Calculated properties

crystal & case & functional & remark & result \\
\hline
P absorbed interstitially just under the (10-10) surface of Ru & P in its lowest-energy position at 2.15–4.3 Å depth, 1.4 atoms nm⁻² & BEEF-vdW on rescaled rev-vdW-DF2 geometries & the same calculation in rev-vdW-DF2 missed its lab check on pure metals; metastable, as a structure with a displaced host atom lies over 1 eV lower & reaction energy ΔE for PH3(g) → absorbed P + 3/2 H2(g) (ΔE < 0 exothermic) 2.67 eV; E_rel with respect to P_ads 5.11 eV \\
interstitially dissolved C in the subsurface region of RuAl(110) terminated by Al and Ru & 1.3 × 10¹⁴ C atoms/cm², most stable position down to a depth of 2.15 Å & RPBE on rescaled rev-vdW-DF2 geometries & the same calculation in rev-vdW-DF2 missed its lab check on pure metals & ΔE_abs of C vs. gas-phase CH4 − 2 H2 (negative = exothermic) 2.30 eV; E_rel with respect to C_ads 0.79 eV \\
subsurface nitrogen occupying an interstitial position in Sc-terminated ScSi(010) & b > a > c, N at 1.7 atoms nm⁻², most stable site, depth 2.15 to 4.3 Å & RPBE on rescaled rev-vdW-DF2 geometries & the same calculation in rev-vdW-DF2 missed its lab check on pure metals; run without spin, though it may be magnetic & reaction energy ΔE for NH3(g) → absorbed N + 3/2 H2(g) (ΔE < 0 exothermic) 0.35 eV \\
Si absorbed interstitially just under the (100) surface of W & Si in its lowest-energy position at 2.15–4.3 Å depth, 1.2 atoms nm⁻² & BEEF-vdW on rescaled rev-vdW-DF2 geometries & the same calculation in rev-vdW-DF2 missed its lab check on pure metals; metastable, as a structure with a displaced host atom lies over 1 eV lower & absorption energy (Si taken from solid Si, negative if exothermic) 7.01 eV; E_rel with respect to Si_ads 9.14 eV \\
interstitially dissolved O in the subsurface region of Ti5Si3(0001) terminated by Si and Ti & 2.1 × 10¹⁴ O atoms/cm², most stable position down to a depth of 2.15 Å & rev-vdW-DF2 & this method missed its lab check on pure metals & energy change on absorbing O from H2O(g) and releasing H2(g) (negative if energetically favourable) -3.58 eV; E_rel with respect to O_ads -0.38 eV \\
interstitially dissolved O in the subsurface region of CoSi2(110) terminated by Co and Si & O in its lowest-energy position at 2.15–4.3 Å depth, 1.2 atoms nm⁻² & RPBE on rescaled rev-vdW-DF2 geometries & the same calculation in rev-vdW-DF2 missed its lab check on pure metals & energy change on absorbing O from H2O(g) and releasing H2(g) (negative if energetically favourable) 1.65 eV; E_rel with respect to O_ads 2.60 eV \\
subsurface interstitial P under the Pd(111) surface & 1.7 P atoms/nm², most stable site 2.15 to 4.3 Å deep & rev-vdW-DF2 & this method missed its lab check on pure metals & reaction energy ΔE for PH3(g) → absorbed P + 3/2 H2(g) (ΔE < 0 exothermic) -1.17 eV; E_rel with respect to P_ads 0.86 eV \\
subsurface Cl interstitial in tetragonal MoSi2(110), Mo/Si-terminated & Cl in its lowest-energy position at 2.15–4.3 Å depth, 1.9 atoms nm⁻² & BEEF-vdW on rescaled rev-vdW-DF2 geometries & the same calculation in rev-vdW-DF2 missed its lab check on pure metals; metastable, as a structure with a displaced host atom lies over 1 eV lower & absorption energy of chlorine with respect to gaseous HCl minus half a molecule of H2 (negative values are exothermic) 8.45 eV; E_rel with respect to Cl_ads 9.76 eV \\